Calculated properties

compound; case; functional; remark; result
Si; nitrogen at an interstitial site neighboring oxygen at an interstitial site, q = -1, point group Cs; PBEsol at r2SCAN's lattice; -; "average O–Si bond length (2 bonds of the defect O, 64-site supercell, single k-point) 1.661 Å; average N–Si bond length (3 bonds of the defect N, 64-site supercell, single k-point) 1.745 Å"
4H-SiC; boron-on-carbon substitution neighboring an oxygen-on-carbon substitution, 4H host, C1-symmetric defect of net charge -1; RPBE at r2SCAN's lattice; -; "interatomic distance d_O–Si from the defect O, averaged over 2 adjacent Si atoms 1.683 Å; interatomic distance d_B–Si from the defect B, averaged over 4 adjacent Si atoms 1.952 Å"
beta-Si3N4; oxygen at an interstitial site neighboring oxygen at an interstitial site, C1 geometry, q = -2; r2SCAN; the defect has a further local mode, which wasn't calculated; "average distance to 2 neighbouring Si atoms from the defect O whose closest Si is further away 1.665 Å; shortest O–Si bond length at the defect 1.607 Å; nitrogen–nitrogen bond distance in the defect centre 1.447 Å; total spin moment m_spin 0 Bohr magnetons"